Compound	Space group	Case	Theory	Remark	Energy of formation [eV]
SrPdIn	P-6m2, #187	v<sub>Sr</sub><sup>×</sup> center, 36-atom cell, from the pure elements	HSE06	doubtful: it includes the strain energy of another functional's geometry	2.6
Ba8Au2AgP	P2/m	neutral N interstitial, 24-atom cell, from the pure elements	MACE-MPA-0 (machine-learned potential)	-	-0.7
BiIn<sub>2</sub>SbTe<sub>6</sub>	Cm, #8	Te<sub>In</sub><sup>×</sup> center (site 2 of 2), 30-atom cell, from the pure elements	r2SCAN+rVV10+SOC	doubtful: it includes the strain energy of another functional's geometry	1.5
Y4Sc2O9	C2/m	neutral Sc vacancy, 30-atom cell, from the pure elements	N12	doubtful: it includes the strain energy of another functional's geometry	10.0
ZrSSe	P2/m	neutral S-on-Se antisite, 24-atom cell, from the pure elements	LDA	doubtful: it includes the strain energy of another functional's geometry	-0.5
Sn2Ge5Si	Cm	neutral Si-on-Sn antisite (next to 1 Ge, 2 Si and 1 Sn), 32-atom cell, from the pure elements	PET-OMat-S (machine-learned potential)	-	-0.1
Rh<sub>3</sub>Ni	Pmmm, #47	Ni<sub>Rh</sub><sup>×</sup> center (next to 2 Ni and 10 Rh), 32-atom cell, Rh-rich	LDA	doubtful: it includes the strain energy of another functional's geometry	0.2
SnGeSi14	Cm	neutral Si vacancy (site 13 of 14), 48-atom cell, from the pure elements	optB88-vdW	doubtful: it includes the strain energy of another functional's geometry	3.1
MnRh4NiGa2	P4/mmm	neutral Ni vacancy, 32-atom cell, from the pure elements	BEEF-vdW	doubtful: it includes the strain energy of another functional's geometry	0.7
In2Ga6N7Sb	Pm	neutral Li interstitial, 32-atom cell, from the pure elements	PBEsol	-	-0.5
ZrTi<sub>3</sub>Pt<sub>4</sub>Si<sub>4</sub>	Pm, #6	Zr<sub>Pt</sub><sup>×</sup> center (site 2 of 4), 24-atom cell, from the pure elements	r2SCAN+SOC	-	2.7
PbCdSn<sub>2</sub>Te<sub>4</sub>	P2/m, #10	v<sub>Sn</sub><sup>×</sup> center (site 1 of 2), 32-atom cell, from the pure elements	PBEsol	doubtful	1.0
LiCrBr<sub>4</sub>	-	Cr<sub>Li</sub><sup>×</sup> center in a sheet, 36-atom cell, from the pure elements	PBEsol	-	2.4
Rb<sub>2</sub>Cd<sub>2</sub>OSe<sub>2</sub>	C2/m, #12	v<sub>Cd</sub><sup>×</sup> center, 28-atom cell, from the pure elements	r2SCAN	-	3.8
Ni<sub>5</sub>Sn	R32, #155	v<sub>Ni</sub><sup>×</sup> center (next to 10 Ni and 2 Sn), 24-atom cell, Ni-rich	PBEsol	-	1.3
LiHfPtAl	F-43m	neutral Li vacancy, 32-atom cell, from the pure elements	PBEsol	-	1.0
VPt<sub>2</sub>Pd<sub>6</sub>	Fmmm, #69	Va<sub>Pt</sub><sup>×</sup> center, 27-atom cell, from the pure elements	r2SCAN+SOC	doubtful: it includes the strain energy of another functional's geometry	1.3
Hg<sub>3</sub>ZnS<sub>4</sub>	P-43m, #215	S<sub>i</sub><sup>×</sup> center, 32-atom cell, from the pure elements	optB88-vdW	doubtful: it includes the strain energy of another functional's geometry	1.4
Y<sub>5</sub>PdAl<sub>4</sub>	P4/mmm, #123	C<sub>i</sub><sup>×</sup> center, 40-atom cell, from the pure elements	PET-OMat-S (machine-learned potential)	-	-0.3
Al5P2AsSb2	Imm2	neutral As-on-Sb antisite, 70-atom cell, from the pure elements	r2SCAN+SOC	doubtful: it includes the strain energy of another functional's geometry	-0.8
Zn4S2SeTe	P3m1	neutral S vacancy (site 1 of 4), 48-atom cell, from the pure elements	SevenNet-l3i5 (machine-learned potential)	-	3.2
In<sub>3</sub>Al<sub>5</sub>N<sub>6</sub>P<sub>2</sub>	P3m1, #156	In<sub>i</sub><sup>×</sup> center, 64-atom cell, from the pure elements	PBEsol	-	4.5
In<sub>5</sub>GaN<sub>5</sub>Sb	P3m1, #156	v<sub>N</sub><sup>×</sup> center (site 4 of 5), 36-atom cell, from the pure elements	mBEEF	doubtful: it includes the strain energy of another functional's geometry	1.7
MgTi5	P-6m2	neutral Ti vacancy (site 3 of 3), 24-atom cell, Ti-rich	HSE06	doubtful: it includes the strain energy of another functional's geometry	2.2